Compound	Symmetry	Case	Functional	Remark	Result
AgTeSe$_4$ (110)	P2/c	4.0 Å slab	DFT-HSE06	-	calculated band gap E$_g$ 0.00 eV
Zr$_2$MgN (11$\bar{2}$0)	R3m	4.9 Å slab	DFT-r2SCAN	-	γ$_{surf}$ 1.69 J/m^2
Zn$_5$Cd$_2$S$_6$Se	R3m	V$_\text{S}^{0}$ center (site 1 of 6), 42-atom simulation cell, with respect to the elemental phases	DFT-PBEsol	-	defect formation energy 3.78 eV
TiS$_5$	Cmcm	atomically thin sheet, thickness of 3 layers	r2SCAN+D3(BJ)	doubtful	work function Φ 5.24 eV
SnGeSi$_{14}$	Cm	Cu$_\text{i}^{0}$ center, supercell of 48 atoms	DFT-HSE06	-	calculated energy gap between occupied and unoccupied states 0.000 eV
BiInTe	Pnma	P$_\text{Te}$ center, 1 out of 8	DFT-HSE06	-	calculated maximum gap around the Fermi energy 0.819 eV; calculated energy gap between occupied and unoccupied states 0.000 eV
rock-salt lutetium bismuthide	Fm$\bar{3}$m	Si$_\text{Bi}$ center, 6.25% Si substitution	DFT-r2SCAN	-	lattice parameter a 6.177 Å; mean dopant-site bond length (CN = 6) 2.904 Å; ΔV$_{atom}$/V$_{atom}$ -1.454 %
In$_4$PAs$_2$Sb	P$\bar{4}$2m	Sb$_\text{P}^{0}$ center, 32-atom simulation cell, with respect to the elemental phases	DFT-PBEsol	-	defect formation energy 0.23 eV
YRh2GaSi	P4/nmm	neutral Y vacancy, 30-atom cell	DFT-HSE06	-	DOS within ~0.4 eV of E$_F$ 0.382 states/eV per atom
GaAlNSb	Cc	(010) surface, 11.2 Å film	HISS+SOC	-	electron affinity 3.45 eV
Cd$_2$Ba$_2$Sb$_3$	C2/m	V$_\text{Ba}^{0}$ center (6-fold site), supercell of 28 atoms	DFT-PBEsol	doubtful: it relaxed to a cell whose proportions differ from the given one's by over 8%	DOS within ~0.4 eV of E$_F$ 0.386 states/eV per atom
ScRuNiSi2	I-4m2	-	optPBE-vdW	-	calculated band gap E$_g$ 0.00 eV
SnPt$_5$ (100)	C2/m	4.2 Å slab	DFT-r2SCAN	-	average nearest-neighbor distance 2.676 Å; slab thickness between the outermost nuclei 2.616 Å; smallest interatomic separation 2.616 Å
IrRh2Ni2Al5	R3m	(11-20) surface, 8.3 Å film	DFT-r2SCAN	-	γ$_{surf}$ 1.82 J/m^2
ScHfP2	R-3m	-	DFT-PBEsol	-	lowest zone-center optical phonon frequency (negative if imaginary) 160.0 cm-1
Y5Ga2Sn	Fmmm	neutral Sn vacancy, 32-atom cell, from the pure elements	PET-OMat-S (machine-learned potential)	-	defect formation energy 3.36 eV